{"compound": "InAlS3", "space_group": "#169", "method": "G₀W₀@r2SCAN", "calculated Eg,dir − Eg (G0W0, no excitonic effects) [eV]": 0.08}